Computed values

Formula & Symmetry & Case & Method & Remark & D(E) averaged from about 0.4 eV below to about 0.4 eV above E_F [states/eV per atom] \\
\hline
Pd5Al3 & P63/mcm, No. 193 & neutral Xe interstitial defect, 32 atoms/cell & rSCAN & - & 0.279 \\
Hf2PdSb3 & P-4m2, No. 115 & - & r2SCAN meta-GGA & - & 0.473 \\
Pd5Ag2 & C2/c, No. 15 & Pb incorporated on the Ag sublattice, dopant: Pb, 12.5% & r2SCAN meta-GGA & - & 1.146 \\
HfZr3Sn2N2 & P3m1, No. 156 & neutral Zr on the Hf site, 32 atoms/cell & BLYP & doubtful & 0.493 \\